First-principles data

crystal; symmetry; system; functional; remark; E_surf [J m-2]; measured
delafossite InCuO2(10-10); -; 5.8 Å film; SevenNet-0 (machine-learned potential); -; 1.05; -
lacunar spinel Ta4GaSe8(001); -; 15.5 Å film; PBEsol; -; 0.41; -
B1 SiC(001); -; 4.1 Å film; PW91; doubtful: it includes the strain energy of another functional's geometry; 1.36; SiC (phase not stated): mean surface energy 2.8 J/m² (ceramic)
ZnMgTe2(11-20); P3m1, #156; 8.8 Å film; r2SCAN; -; 0.29; -